DFT-PBEsol gives B substituting for Si at the Σ3 (112)[1-10] symmetric tilt grain boundary in diamond-cubic Si (charge 0e, solute coverage 1/1.45 nm⁻²) (remark: not checked against measurements; its zero is rough, as the thin grains aren't like the bulk; a carrier is delocalized, so it depends on the cell's size) a segregation energy at the preferred site with respect to the substitutional position in bulk Si (negative = exothermic) of -0.16 eV.